First-principles data

Task: estimate the optB88-vdW result for the (110) surface of Sr2ZnPAs (Cmc21) (8.2 Å film) (remark: doubtful: it includes the strain energy of another functional's geometry).
Answer: surface energy γ 0.99 J m-2

Q: What does DSH+SOC give for a S atom occupying a Se lattice site (site 4 of 5) in In2Se5 (P1) (site fraction 1/20)?
A: The theoretical largest gap near EF is 2.063 eV and the theoretical gap between the highest occupied and lowest unoccupied levels is 2.063 eV.

Task: estimate the r2SCAN+SOC result for Zn substituting for Zr in Zr3O (P6322) (1 in 18).
Answer: substitution energy 0.98 eV

Task: estimate the vdW-DF2 result for the neutral In self-interstitial in ordered In1.5Al2.5N3P (P3m1) (64-atom supercell, referenced to the pure elements) (remark: doubtful: it includes the strain energy of another functional's geometry).
Answer: E_f 7.24 eV

Task: estimate the MACE-MPA-0 (machine-learned potential) result for Ta2WSn (Ama2).
Answer: G_VRH 76.55 GPa, VRH Young's modulus 207.2 GPa, Γ-point frequency of the computational cell's topmost phonon branch 164.5 cm^-1, W3Sn–Ta3Sn mixing energy (Pm-3n endmembers as reference) -65.46 meV per atom, polycrystalline Poisson's ratio ν (Hill average) 0.353 and speed of sound (longitudinal, polycrystalline) 4.680 km/s

Task: estimate the MACE-MPA-0 (machine-learned potential) result for ordered CuZn0.5Hg1.5BSe4 (C2).
Answer: G_VRH 20.60 GPa, VRH Young's modulus 55.37 GPa, Γ-point frequency of the computational cell's topmost phonon branch 498.1 cm^-1, CuHg2BSe4–CuZn2BSe4 mixing energy (I-4 endmembers as reference) -0.589 meV per atom, polycrystalline Poisson's ratio ν (Hill average) 0.344 and speed of sound (longitudinal, polycrystalline) 3.615 km/s

Q: What does r2SCAN+D3(BJ)-ATM give for Y8RuCu2 (C2/m)?
A: The ΔHf is -0.19 eV per atom.

Q: What does r2SCAN+SOC give for a (11-20)-oriented surface of ordered LiBa0.5Ca0.5P (P-3m1) (film thickness 11.0 Å)?
A: The conduction band minimum below the vacuum level is 2.06 eV.

Q: What does PET-MAD-S 1.6 (machine-learned potential) give for the neutral Mg vacancy (next to 12 Mg) in Mg3Hf2 (R-3m) (35-atom supercell, Mg-rich conditions)?
A: The E_f is 0.96 eV.

Q: What does r2SCAN meta-GGA give for Cd substituting for Zn in AgCuZnGeTe4 (I-4) (1 in 5)?
A: The DOS within ~0.4 eV of EF is 0.136 states/eV per atom.

Q: What does MACE-MPA-0 (machine-learned potential) give for VCu7Ru (Imm2)?
A: The atomic volume is 12.5 Å³ per atom.

Task: estimate the DFT (PBEsol) result for a Hf atom occupying a Nb lattice site (site 3 of 6) in ordered NbAs0.5P0.5 (Cm) (16.7% Hf doping).
Answer: DOS within ~0.4 eV of EF 0.486 states/eV per atom

Task: estimate the HSE03 result for IrNiCu4 (P4/mmm).
Answer: DOS within ~0.2 eV of EF 0.564 states/eV per atom

Task: estimate the mBEEF result for a neutral Hf-on-Al antisite in Hf6MoAl (C2/m) (supercell size: 32 atoms).
Answer: DOS within ~0.4 eV of EF 1.067 states/eV per atom

Task: estimate the optB88-vdW result for Ca2MgSbBi (Cmc2_1).
Answer: CBM effective mass 0.28 m₀

Task: estimate the DFT (PBEsol) result for Pd2Au4In3 (C2/c).
Answer: atomic volume 17.8 Å³ per atom

Task: estimate the DFT-LDA result for NiTeBr (P-1).
Answer: DOS within ~0.4 eV of EF 0.807 states/eV per atom

Task: estimate the optB86b-vdW result for the (11-20) surface of MgSc2O (R3m) (9.6 Å film).
Answer: DOS within ~0.2 eV of EF 0.971 states/eV per atom

Q: What does DFT (PBEsol) give for a neutral Ca-on-Ga antisite in Ca2Cu3Ga (P6_3/mmc) (36-atom supercell, referenced to the pure elements)?
A: The E_f is 2.64 eV.

Q: What does DFT (PBEsol) give for a (100)-oriented surface of WMoC (Pca2_1) (film thickness 6.0 Å)?
A: The work function φ is 4.36 eV.

Task: estimate the LAK result for Sr2AlGeAs (P2_1/m) (remark: doubtful: it includes the strain energy of another functional's geometry).
Answer: ΔHf -0.73 eV per atom

Q: What does DFT (PBEsol) give for K4Ag3AuC8 (Fmmm)?
A: The ΔHf is 0.42 eV per atom.

Task: estimate the DFT (PBEsol) result for HfZr2Cu (P4/mmm).
Answer: Debye temperature from elastic constants 287.8 K

Task: estimate the HSE06 hybrid DFT result for the (101) surface of Mg4Pt5Al (P4/mmm) (8.6 Å film).
Answer: work function φ 4.05 eV